[r²SCAN+rVV10//rev-vdW-DF2] reaction Ni(acac)2* → Ni(acac)* + acac* on Ni/Si-terminated NiSi(010) (axes b < a < c), acac: acetylacetonate (remark: the same calculation in rev-vdW-DF2 missed its lab check; the surface itself rearranges; the barrier may be far too high, as the path may not begin at the reactant's lowest pose): activation energy from the adsorbed reactant = 0.52 eV, energy of the activated complex relative to the reactant in the gas phase = -3.61 eV
[RPBE//rev-vdW-DF2] *CHC(O)O → *CC(O)O + *H over Ir(100): activation energy from the adsorbed reactant = 1.08 eV
[optB88-vdW//rev-vdW-DF2] the reaction CH3CH(CH3)OH* → CH3C(CH3)OH* + H* on Mo(110) precovered with 4.5 N(CH3)2 per nm², 1.12 nm² cell (remark: the same calculation in rev-vdW-DF2 missed its lab check on clean surfaces' barriers; the layer rearranges into a higher form than its reference, and a lower one may exist): activation energy from the adsorbed reactant = 1.83 eV, energy of the activated complex relative to the reactant in the gas phase = 1.37 eV
[rev-vdW-DF2] *HCHO → *CH₂ + *O on CH₂CHCHCH₂*-precovered Ru(0001), 2.0 CH₂CHCHCH₂* nm⁻², 1.02 nm² cell (remark: this method missed its lab check on clean surfaces' barriers): activation energy from the adsorbed reactant = 0.96 eV, reverse activation barrier from the separately adsorbed products = 1.86 eV, TS energy shift, covered minus clean surface, gas-referenced = 0.02 eV